Calculated properties

YP(100) on a ZrN(100) substrate was studied in r2SCAN+rVV10, where its interfacial work of separation equals 1.21 J/m2, its shortest interatomic distance across the interface equals 2.75 Å and its Φ(YP) − Φ(ZrN) equals 1.93 eV.